crystal, symmetry, case, functional, remark, result
alpha-quartz silicon(IV) oxide, -, B_Si–Na_i complex, DFT-r2SCAN, the host may rearrange around B_Si–Na_i(-2); some electrons of B_Si–Na_i(-2) may be the host's own, (0/−2) defect level above the top of the valence band 6.58 eV
CsAg5Te3, "P42/mnm, tetragonal", H_i center, r2SCAN+rVV10 with HSE06 band edges, -, (+1/0) defect level above the top of the valence band 0.51 eV; donor ionization energy (+1/0) 0.01 eV
KLaS2, R-3m, Mg on La's site, DFT-HSE06, -, (+3/+1) defect level above the top of the valence band 0.77 eV; (+3/+1) defect level below the bottom of the conduction band 2.72 eV; (+1/−1) defect level above the top of the valence band 1.15 eV; (+1/−1) defect level below the bottom of the conduction band 2.33 eV
NaY(PO4)F, "C2/m, monoclinic", "V_O center, site 4i at 0.24 0 0.99", DD-RSH-CAM, -, (+2/0) defect level above the top of the valence band 5.22 eV; (+2/0) defect level below the bottom of the conduction band 4.75 eV; (0/−2) defect level above the top of the valence band 8.59 eV; (0/−2) defect level below the bottom of the conduction band 1.38 eV